Computed values

VSn3S8 (P-3m1) by PBE+D3(BJ) → N(E) within ~0.4 eV of E_F 0.399 states/eV per atom, electron spin polarization in an energy window around E_F 59.84 %, largest on-site spin moment 1.018 μB